Crystal, Space group, Case, Functional, Half the trace of the surface stress tensor (tensile positive) [N/m]
indium(III) nitride (10-10) surface, -, InN termination above InN, r2SCAN, -1.2
hexagonal B6TaV2 (10-10) surface, P6/mmm, VB2 termination above TaB2, r2SCAN, 4.4
rhombohedral Ca2O8Pt3 (0001) surface, R-3m, Ca termination above 3 O, r2SCAN, -0.8
monoclinic CuGaSSe (010) surface, Cc, GaSeS termination above Cu, r2SCAN, 0.5